r2SCAN+rVV10 predicts that the reaction SiH2Cl2(g) → SiH2Cl* + Cl* (dissociative adsorption) at the two atoms of one dimer (bare Si and bare Si) on otherwise hydrogen-covered Si$_{0.75}$Ge$_{0.25}$(001)-(2×1) surface, epitaxially strained to the Si lattice parameter (−1.0%) (2.36 nm² cell) (remark: one random arrangement of the alloy) has a zero-point energy correction to the activation energy from the adsorbed state of -0.01 eV, a change in the transition-state energy on including ZPE, versus separated reactants of 0.00 eV, a zero-point vibrational contribution to ΔE$_{ads}$ in the pre-reaction state of 0.01 eV and a ΔE$_{ZPE}$ of the product state, referenced to the separated reactants of 0.02 eV. r2SCAN on HSE06 geometries gives tantalum in an interstitial position in β-Si$_3$N$_4$ (charge -2, spin 1/2, about C1 symmetry, nucleus: Si with 4 N at 1.78 to 1.83 Å, 2.58 Å from the atom with the most spin) (remark: a lower, rearranged state exists) a net unpaired spin inside the atomic Voronoi polyhedron of 0.008 electrons. r2SCAN+rVV10 on rescaled rev-vdW-DF2 geometries predicts that substitutional Hf at a top-layer Si site of the Si-terminated IrSi(011) surface (axes b < a < c) (remark: the same calculation in rev-vdW-DF2 missed its lab check on pure metals) has a substitution energy of Hf for Si relative to bulk Hf and bulk Si of -0.08 eV. HSE06 ΔSCF on r2SCAN+rVV10 geometries predicts that a C atom (in CH3AlCl; bonded to 3 H and Al) of reacted AlMe2Cl (split into CH3AlCl (on O) and CH3 (on O)) on clean a-InGaZnO$_4$ slab (coverage 0.86 per nm²) (remark: its lab check passed, but had no case like this; one small patch, and a learned potential made the glass; other products may be lower) has a BE(C 1s) relative to E$_{vac}$ of the surface prior to adsorption (single-line experimental calibration) of 289.48 eV. LC-ωPBE-D3(BJ)/SMD//B3LYP-D4 gives acidic Si–O hydrolysis (cluster: Si(OH)$_2$F-OSiH$_3$, model for: SiO$_2$, etchant: aq. H$_3$O⁺) (6 further explicit waters, etchant at 1 mol/L, associative path) (remark: this method missed its lab check; probably too high, as the hydronium must stay beside the bond) an effective activation Gibbs energy at 25 °C (maximum rise above the lowest preceding minimum, reactants included) of 70.2 kJ mol⁻¹ and a lg(k/s⁻¹) per bond from Eyring theory at 25 °C and c(etchant) = 1 mol/L of 0.5. r²SCAN gives hydrogen in an interstitial position next to magnesium substituting for gallium in beta-Ga$_2$O$_3$ [C2/m] (charge 0, at a 6-fold site of Ga, C1 symmetry, local vibrational mode: the 2nd highest of 2, a bend or wag of H across its bond to O) a vibrational frequency in the harmonic approximation of 1141 1/cm, a harmonic frequency with the defect's H replaced by D of 836 1/cm and a harmonic LVM frequency with one ¹⁶O located 0.98 Å from the defect H replaced by ¹⁸O of 1139 1/cm. r²SCAN predicts that Ta substituting for Ru at the I2 intrinsic stacking fault on (0001) in Ru [P6$_3$/mmc] has a Bader charge on Ta at the site closest to the fault plane of 1.38 e, a nearest-neighbour distance of Ta at the site closest to the fault plane of 2.695 Å, a Q$_{Bader}$(Ta), far from the fault of 1.40 e, a nearest-neighbor distance of Ta far from the fault of 2.675 Å and a ΔV$_{rel}$ at a site remote from the fault plane of 4.2 Å^3. HSE06+rVV10 on r2SCAN+rVV10 geometries predicts that one Mn atom on free-standing graphene with a six-atom hole (one ring) whose 6 rim atoms each carry one F (remark: not checked against measurements; the top is a crossing of two electronic states; a trap on the path costs more to leave) has an activation energy for penetration of the sheet from the site where it lands of 1.16 eV. ωB97M-V//ωB97X-D3(BJ) predicts that gaseous SiH3(CF3) (name: (trifluoromethyl)silane) (remark: the ion is at best metastable) has an EA (adiabatic) of -0.49 eV. ωB97M-V//ωB97X-D3(BJ) predicts that the gas-phase dissociation IrMeF → IrF + CH3 (remark: not checked against measurements; includes a large, rough spin-orbit shift; a ground state's spin is unsure) has a BDE at 0 K of 2.75 eV. r2SCAN + T-matrix and Boltzmann transport gives a substitutional magnesium atom in diamond (C) (charge -2, no free-carrier scattering, 1e20 defects/cm³) (remark: this method missed its lab check on dopants that give free carriers) a phonon thermal conductivity degradation (T = 300 K) of 72 % and an increase in inverse thermal conductivity at 300 K of 1.1 m K/kW. harmonic transition-state theory on r2SCAN+rVV10//rev-vdW-DF2 gives the reaction CH3N(C)CH2CH2NCH3* → CH3N(C)CH2CH2NCH2* + H* on Al/Ni-terminated NiAl(110) (remark: the same calculation in rev-vdW-DF2 missed its lab check on barriers) a log10 k$_{fwd}$ (s⁻¹) at 200 °C of 5.9, a log10 k$_{fwd}$ (s⁻¹) at 300 °C of 7.1, a log10 k$_{fwd}$ (s⁻¹) at 400 °C of 7.9 and a 300 °C reverse rate constant per site at unit coverages, log10(k/s⁻¹) of 5.4. transition-state theory on rev-vdW-DF2//r2SCAN+rVV10 (no better than guessing on published processes) gives the initial uptake of tetrakis(dimethylamido)hafnium after the inhibitor butanal (100 Pa; a layer with a one-molecule gap in each cell wherever it stays) on bare W(110) vs. a-HfO$_2$ (6.7 OH/nm²) (precursor at 10 Pa) (remark: this method missed its lab check on sticking probabilities; first steps on ideal surfaces, not a film's selectivity; one patch of a glass that a learned potential made; this approach missed its lab check on selectivity; uptake on HfO2 is rough; uptake on W(110) may be too high) a lg of the substrate-to-substrate uptake rate ratio, W(110) divided by HfO$_2$, T = 150 °C of -7.2, a lg of the substrate-to-substrate uptake rate ratio, W(110) divided by HfO$_2$, T = 250 °C of -7.9 and a lg of the substrate-to-substrate uptake rate ratio, W(110) divided by HfO$_2$, T = 350 °C of -8.1. r²SCAN gives hydrogen in an interstitial position next to sodium substituting for zinc in wurtzite ZnO (charge 0, Cs symmetry, local vibrational mode: the 2nd highest of 4, a bend or wag of H across its bond to O) a H→D isotope shift of the defect's harmonic vibrational frequency of -241.5 1/cm and a harmonic H/D frequency ratio with the defect's H replaced by D of 1.377. r2SCAN+rVV10 gives Mo(CO)6 adsorbed on H-terminated Si(111), with one H on each top Si atom (not dissociated, surface concentration 0.87E14 cm-2) (remark: not checked against measurements) a ΔE$_{ads}$ (negative means binding) of -0.28 eV. r²SCAN gives Au on Mo's site in Mo [Im-3m] (remark: the same calculation in PBEsol missed its lab check) a V$_{rel}$ of 1.5 Å^3, a dE_f/dε for biaxial strain in the (110) plane, tension positive of -28 meV/% and a ∂E$_{form}$/∂ε for [100] uniaxial loading with free lateral relaxation, tensile strain positive of -13 meV/%. HISS predicts that Mn on Ge's site in diamond-cubic Ge [Fd-3m] (net spin 3 μB at charge 0 and 4 μB at charge -1) (remark: may be a broken-symmetry spin state; such values missed their lab check) has a 0 K emission peak width (FWHM) for capture of a CBM electron by the 0 charge state of 0.08 eV and a free-to-bound emission linewidth at 0 K (hole capture in charge state -1) of 0.05 eV. r2SCAN+rVV10 predicts that (dimethylamino)trimethylsilane adsorbed on m-HfO$_2$($\bar{1}$11) with surface hydroxyls present as bridging OH (2.3 nm⁻²) and terminal OH (2.3 nm⁻²) (1.31 nm² cell) (remark: not checked against measurements) has an adsorption energy for molecular (undissociated) adsorption, negative if favorable of -1.25 eV. LAK on r2SCAN geometries gives an In atom (with a share of the trapped electrons; neighbours O at 2.05, 2.18, 2.25, 2.29 and 2.35 Å; nearest metal In at 2.99 Å; 1.94 Å from the defect) at an O vacancy (charge 0; the missing O was bonded to 3 In and 1 Zn; nearest metals In at 1.9 Å, In at 2.2 Å, Zn at 2.3 Å, In at 2.3 Å and Zn at 3.2 Å) in a-InGaZnO (In:Ga:Zn = 4:2:3) (remark: such values missed their lab check, which had only other elements; a learned potential made the glass; it may ionize in a larger cell) a C_Q(¹¹⁵In) of -225 MHz and a η$_Q$ of 0.70. r²SCAN predicts that Ta migration by the interstitial mechanism in zinc-blende SiGe [F-43m] (an ordered alloy, path: the lowest for long-range travel, charge 0) (remark: a change of spin could lower the barrier; a doubtful electronic state; not checked against measurements) has a migration barrier at a hydrostatic volumetric strain of -1.5% of 2.283 eV, a migration barrier at a hydrostatic volumetric strain of +1.5% of 2.042 eV, a minimum hopping barrier among orientations at ε$_{biaxial}$ = +2% in the (001) plane of 1.873 eV, a lowest migration barrier over all orientations with uniaxial stress along [110] giving -1% strain of 2.195 eV and a lowest migration barrier over all orientations with uniaxial stress along [110] giving +1% strain of 2.098 eV. PBEsol ΔSCF on r2SCAN+rVV10 geometries predicts that an O atom (in a molecule with no bond to the surface; bonded to H and P; donating an H bond to O; one of 2 alike) of intact adsorbed BuPO3H2 on amorphous SiO$_2$ surface with Si-CH$_3$ species at an areal density of 4.1 nm⁻² (coverage 0.69 per nm²) (remark: not checked against measurements; one small patch, and a learned potential made the glass) has a core-level O 1s binding-energy shift (relative to O bonded to H and P in gaseous BuPO3H2) of -1.71 eV. LAK ΔSCF on r2SCAN geometries gives a metal with a share of the trapped electrons at interstitial H (charge -1; with two electrons trapped on metals) in a-InGaZnO (In:Ga:Zn = 4:1:1) (remark: not checked against measurements; a learned potential made the glass; some sites may ionize in a larger cell; some sites aren't minima in HSE06; most sites include a lasting rearrangement of the glass; most sites are probably less stable than at charge +1) a 1-standard-deviation spread of the In 3d XPS chemical shift over the 23 sites at which that atom is indium of 0.22 eV. HSE06 predicts that platinum in an interstitial position in rhombohedral GeTe has a minimum Pt–Ge interatomic distance in charge state 0 of 2.43 Å. scalar-relativistic r2SCAN predicts that the Cd + Cd system (two neutral atoms in free space) (lowest electronic state found, spin-unrestricted) has a N↑ − N↓ at 0.9 Å separation of 2, a N↑ − N↓ at 1 Å separation of 2, a N↑ − N↓ at 1.1 Å separation of 2, a N↑ − N↓ at 1.2 Å separation of 2, a N↑ − N↓ at 1.3 Å separation of 2 and a N↑ − N↓ at 1.4 Å separation of 2.